DFT results

Formula & Case & Method & Remark & Shortest Ru-C bond distance [Å] & Maximum bond distance r$_{max}$(Ru–C) [Å] & Ruthenium–oxygen bond distance to the surface [Å] & Height above the topmost non-hydrogen atom of the adsorbate-free surface [Å] \\
\hline
hydroxylated m-HfO$_{2}$($\bar{1}$11) with terminal and bridging OH coverages of 2.3 and 2.3 nm⁻² & Ru atom (in C8H10O2Ru; bonded to 6 C, and to O of the surface) of the adsorbed product of the step Ru(dmbd)(CO)3 → Ru(dmbd)(CO)2* + CO (dmbd = 2,3-dimethylbutadiene), coverage 0.76 per nm² & r2SCAN+rVV10 & the product may have lower forms & 1.83 & 2.25 & 2.23 & 1.9 \\